{"compound": "HfN₄Zr₂", "space_group": "Cmcm", "method": "hybrid DFT (HSE06)", "calculated minimum direct energy gap [eV]": 0.97}
{"compound": "As₂₄ReSb₇Te₄₈", "space_group": "Cm", "method": "hybrid DFT (HSE06)", "calculated electronic band gap [eV]": 0.39}